YC (C2/m), (0 1 0) slab, film 7.0 angstroms in thickness by DFT-r2SCAN => surface energy 1.47 J/m2
Al₄Cu₂Ti₃ (C2/m), (0 0 1) slab, film 13.5 angstroms in thickness by HISS (remark: doubtful: it includes the strain energy of another functional's geometry) => surface energy 1.87 J/m2
AlZr₄ (I4/m), (1 1 0) slab, film 14.9 angstroms in thickness by vdW-DF3-opt1 (remark: doubtful: it includes the strain energy of another functional's geometry) => surface energy 2.15 J/m2
MgNiN (P4/mmm), (110) surface, 13.2 Å film by DFT-r2SCAN (remark: doubtful) => surface energy 0.90 J/m2